DFT results

Crystal, Symmetry, Method, Remark, ΔE_f [eV atom⁻¹]
InGaAl2P4, Pm, rSCAN, doubtful: it includes the strain energy of another functional's geometry, -0.60